## BrO4Y3 (Cmcm, orthorhombic)
DFT (r2SCAN) results
ΔH_f: -3.63 eV/atom

## Ca2S5Sb2 (P21/c, monoclinic)
r2SCAN+rVV10 results
ΔH_f: -1.28 eV/atom

## Ba3Tm4O9 (R32)
DFT (r2SCAN) results
ΔH_f: -3.56 eV/atom

## HfMg2O4 (Fd-3m, cubic)
DFT (r2SCAN) results
ΔH_f: -3.25 eV/atom

## O12Y4Zr3 (P-1, triclinic)
DFT (r2SCAN) results
ΔH_f: -3.84 eV/atom

## PRuS (P21/c, monoclinic)
DFT (r2SCAN) results
ΔH_f: -0.69 eV/atom

## Ba2O4V (I4/mmm, tetragonal)
r2SCAN+U results
ΔH_f: -2.94 eV/atom

## Ba3F12Sc2 (P4/mbm, tetragonal)
DFT (r2SCAN) results
ΔH_f: -4.28 eV/atom

## Janus SSeSn
r2SCAN+rVV10 results
ΔH_f: -0.47 eV/atom

## P4Sr3Zn2 (C2/m, monoclinic)
DFT (r2SCAN) results
ΔH_f: -1.02 eV/atom

## β-ferrous molybdate (C2/m, monoclinic)
r2SCAN+U results
ΔH_f: -1.84 eV/atom
measured: formation enthalpy = -1060.2 kJ/mol (monoclinic, 298 K)

## caesium aluminium molybdate (CsAlMo2O8) (P-3m1, trigonal)
DFT (r2SCAN) results
ΔH_f: -2.45 eV/atom

## Al3NO3 (Pnma, orthorhombic)
DFT (r2SCAN) results
ΔH_f: -2.77 eV/atom

## AgIn4AlTe8 (P-42m)
r2SCAN+rVV10 results
ΔH_f: -0.41 eV/atom

## Cd2OTe (I-42d, tetragonal)
DFT (r2SCAN) results
ΔH_f: -0.79 eV/atom

## Cl6FeHf (C2/c, monoclinic)
r2SCAN+U+rVV10 results
ΔH_f: -1.77 eV/atom